Simulation summary

We ran r2SCAN on intermetallic Hf3NiPd2Al3 (P-62m) and found that its mean Hf Bader volume is 14.2 Å³, its mean Ni Bader volume is 24.6 Å³, its mean Pd Bader volume is 25.6 Å³ and its mean Al Bader volume is 10.5 Å³. When TlSbH2Cl8 (P-1) is calculated with r²SCAN+rVV10, the effective mass of electrons in the [1−10] direction is 2.0 m_e, the effective mass of electrons in the [110] direction is 20 m_e and the out-of-plane (⊥ ab) electron effective mass m* is 47 m_e. We ran r²SCAN shifted to the HSE06 gap on Na5LuMo4O16 (I41/a) and found that its E_onset (direct absorption, α = 1/μm) is 5.39 eV, its theoretical absorption threshold measured from the band-gap energy is 0.10 eV, its E_onset (direct absorption, α = 10/μm) is 5.53 eV, its α at 589 nm (direct transitions only) is 0.00 per μm and its photovoltaic efficiency limit of a 0.5 μm film from direct optical transitions is 0.0 %. We ran r2SCAN on intermetallic SrAuGa (Imm2) and found that its stiffness matrix element C44 is 29.5 GPa, its stiffness matrix element C55 is 28.8 GPa and its stiffness matrix element C66 is 22.4 GPa. We ran r²SCAN+rVV10 shifted to the HSE06 gap on Cs6PbBr8 (R-3) and found that its RI (long-wavelength limit) is 1.75, its electronic part of the relative permittivity (ε_el) is 3.07, its index of refraction at 589 nm is 1.79, its Δn(λ → ∞) is 0.005, its Δn(589 nm) is 0.005 and its V_d is 25. We ran r2SCAN on Y3Mg3IrCuAg (P-6) and found that its EFG tensor eigenvalue V_zz for Cu is 0.75 ×10²¹ V/m², its asymmetry parameter of the electric field gradient at Cu is 0.00, its magnitude of the Cu quadrupole coupling constant is 3.96 MHz, its highest Cu NQR frequency is 1.98 MHz, its EFG tensor eigenvalue V_zz for Ag is 4.85 ×10²¹ V/m² and its asymmetry parameter of the electric field gradient at Ag is 0.00. We ran r2SCAN on copper neptunium oxide (CuNpO4) (P2_1/c) and found that its B/G is 2.48, its speed of longitudinal sound waves is 4.79 km s⁻¹, its transverse speed of sound is 2.45 km s⁻¹, its mean sound speed is 2.75 km s⁻¹, its characteristic Debye temperature Θ is 349 K and its minimum lattice thermal conductivity κ_min is 0.98 W m-1 K-1. When FrSr2AtO6 (R3) is calculated with r2SCAN, the d_NN(At–O) is 2.01 Å, the d_NN(Sr–O) is 2.42 Å and the d_NN(Fr–O) is 2.88 Å.